DFT results

Compound & Space group & System & Theory & Remark & EA [eV] & expt. \\
\hline
HfO2 & - & (001) film, about 8 Å thick, with V for the outermost Hf & PBE & - & 4.06 & - \\
chromium tribromide & #148 & 2D slab, thickness 1 layer & r2SCAN & - & 4.79 & - \\
ordered KCl0.5Br0.5(10-10) & #166 & 7.6 Å slab & HSE06@PBE & - & 2.17 & - \\
SrZrO3 & Pnma & (100) surface, 8.7 Å film & optB88-vdW & - & 2.32 & - \\
BiSb3Se2Te4 & #8 & 2D slab, thickness 1 layer & RPBE+D3 & - & 4.15 & - \\
ZrS2 & P21/c & (001) surface, 6.2 Å film & PBE & - & 5.29 & - \\
zinc-blende SiGe & F-43m & (110) surface, 7.9 Å film, hydrogen-capped & revTPSS & - & 3.44 & - \\
ordered Mg0.5Hg0.5S(11-20) & #160 & 8.1 Å slab & WC & - & 4.32 & - \\
In2AlP3(11-20) & #156 & 8.1 Å slab & HSE06@PBE & - & 3.79 & - \\
LiScTe2 & R3m & (11-20) surface, 9.2 Å film & HSE06 & - & 3.62 & - \\
3R-MoSSe & R3m & sheet, 1 layer & rev-vdW-DF2 & doubtful & 3.80 & - \\
antimony telluride & #166 & 2D slab, 2-layer stack & LDA & - & 4.58 & - \\
HfNF(110) & #216 & 16.3 Å slab & PW91 & - & 1.80 & - \\
cinnabar CdTe & P3121 & (10-10) surface, 5.2 Å film & HSE06@PBE & - & 4.37 & CdTe (zinc blende, F-43m): electron affinity = 4.3 eV \\
Sb2OTe2 & #12 & 2D slab, thickness 1 layer & HSE06 & - & 3.59 & - \\
indium(I) iodide(010) & #63 & 6.2 Å slab & LDA & - & 2.87 & - \\